Calculated properties

PBE+D3(BJ) run on LiMo3Se6 (No. 164), using the LiTi3Se6 cell parameters finished: density of states N(E) averaged over approximately E_F ± 0.2 eV = 0.715 states/eV per atom
GGA-PBE run on manganese telluride (No. 225) (remark: not the ground state; doubtful) finished: density of states N(E) averaged over approximately E_F ± 0.2 eV = 0.744 states/eV per atom, average Fermi velocity = 5.303 10⁵ m/s
PBE+D3(BJ) run on TaMoSe4 (No. 187) finished: density of states N(E) averaged over approximately E_F ± 0.2 eV = 0.436 states/eV per atom
r²SCAN run on CsCl-type RhIn (No. 221) finished: density of states N(E) averaged over approximately E_F ± 0.2 eV = 0.555 states/eV per atom, average Fermi velocity = 4.123 10⁵ m/s
WC run on AgCu2Al2 (No. 160) finished: density of states N(E) averaged over approximately E_F ± 0.2 eV = 0.308 states/eV per atom
GGA-PBEsol run on InBNSb (No. 160), uniaxial strain ∥ [11-20]: -0.75% finished: density of states N(E) averaged over approximately E_F ± 0.2 eV = 0.126 states/eV per atom, strain energy = 0.434 meV atom⁻¹, uniaxial normal stress (compression negative) = -1.116 GPa
RPBE run on Pd3Au3Sn2 (Pmm2) finished: density of states N(E) averaged over approximately E_F ± 0.2 eV = 0.392 states/eV per atom
r²SCAN run on WC-type niobium nitride, uniaxial strain ∥ [0001]: -1% finished: density of states N(E) averaged over approximately E_F ± 0.2 eV = 0.091 states/eV per atom, strain energy = 2.655 meV atom⁻¹, uniaxial normal stress (compression negative) = -7.794 GPa